Simulation summary

Formula, Space group, Method, Remark, Mixing enthalpy with respect to Cm CdHgSTe and Cm CdSnSTe [meV per atom]
Cd₂SnHgS₂Te₂, "Cm, No. 8", DFT (PBEsol), doubtful: the cell and its end members may not have kept one structure, 38.47